We ran r²SCAN-D4/SMD//B3LYP-D4 on Sn silicate Si-O scission by F⁻(aq) (cluster model SiF3-OSn(OH)3) (microsolvated by 3 extra waters, 1 mol/L etchant, associative route) (remark: this method missed its lab check; in ωB97M-V/SMD it lies below a neighboring minimum, so is no barrier from that side; includes the metal's uptake of water; the metal may hold too few waters; forms with a further bridge, which can be much lower, were left out) and found that its Gibbs free energy of the fourth transition state (H transfer) relative to the separated reactants at 25 °C is -87.2 kJ/mol.
We ran LC-ωPBE-D3(BJ)/SMD//B3LYP-D4 on the cleavage of the Si–O bond in the Ga silicate model cluster SiF3-OGa(OH)2(H2O) by aqueous H3PO4 (microsolvated by 3 extra waters, 1 mol/L etchant, associative route) (remark: this method missed its lab check; in ωB97M-V/SMD it lies below a neighboring minimum, so is no barrier from that side; includes the metal's uptake of water; the metal may hold too few waters; forms with a further bridge, which can be much lower, were left out) and found that its Gibbs energy ΔG of the 2-fold H-transfer transition state TS4 referenced to the separate reactants at 25 °C is -17.6 kJ/mol.
We ran LC-ωPBE-D3(BJ)/SMD//B3LYP-D4 on hydrolytic Si–N scission by the acid H3O⁺(aq) in a SiF3-NHSiH3 cluster representing silicon nitride (microsolvated by 6 extra waters, 1 mol/L etchant, associative route) (remark: this method missed its lab check; no saddle was found, so a constrained structure stands in for it) and found that its relative Gibbs energy of TS4 (Si-N bond breaking, 25 °C, separated reactants set to zero) is 8.3 kJ/mol.
We ran LC-ωPBE-D3(BJ)/SMD//B3LYP-D4 on the scission by aqueous OH⁻ of the Ge–N bond in a GeF3-NH2 cluster modeling the oxidized surface of germanium nitride (microsolvated by 3 extra waters, 1 mol/L etchant, associative route) (remark: this method missed its lab check) and found that its relative Gibbs energy of TS4 (Ge-N bond breaking, 25 °C, separated reactants set to zero) is -80.9 kJ/mol and its G(product complex) − G(separated reactants) at 25 °C is -109.9 kJ/mol.
We ran LC-ωPBE-D3(BJ)/SMD//B3LYP-D4 on oxalic-acid-induced rupture of the Ge-O linkage in the Ge(OH)3-OGe(OH)3 cluster (a model of GeO2) in aqueous solution (microsolvated by 3 extra waters, 1 mol/L etchant, associative route) (remark: this method missed its lab check) and found that its Gibbs free energy of the fourth transition state (H transfer) relative to the separated reactants at 25 °C is 20.0 kJ/mol, its Gibbs free energy change from the separated reactants to the fourth intermediate (an adduct) at 25 °C is 15.6 kJ/mol, its ΔG(TS5) vs. separated reactants (2 H transfers, 25 °C) is 28.1 kJ/mol, its G(fifth intermediate, adduct) − G(separated reactants) at 25 °C is 21.9 kJ/mol and its G(product complex) − G(separated reactants) at 25 °C is 14.3 kJ/mol.
We ran ωB97M-V/C-PCM//B3LYP-D4 on hydrolytic Ge–N bond scission by H2O in aqueous solution (oxidised germanium nitride surface modelled as a GeF3-NH2 cluster) (3 additional explicit water molecules, pure water, associative mechanism) (remark: this method missed its lab check) and found that its ΔG (separated reactants → TS4, Ge–O bond forms, T = 25 °C) is -47.6 kJ/mol, its Gibbs free energy change from the separated reactants to the fourth intermediate (an adduct) at 25 °C is -83.3 kJ/mol, its G_rel(TS5), separated-reactant reference, Ge–N cleavage and H transfer, 25 °C is 1.4 kJ/mol and its G(product complex) − G(separated reactants) at 25 °C is -93.1 kJ/mol.
When Si-Si scission by HF2⁻(aq) (Si model cluster: Si(SiH3)F2-SiH3) (microsolvated by 4 extra waters, 1 mol/L etchant, associative route) is calculated with LC-ωPBE-D3(BJ)/SMD//B3LYP-D4 (remark: this method missed its lab check; in ωB97M-V/SMD it lies below a neighboring minimum, so is no barrier from that side), the Gibbs energy ΔG of the 2-fold H-transfer transition state TS4 referenced to the separate reactants at 25 °C is 42.5 kJ/mol.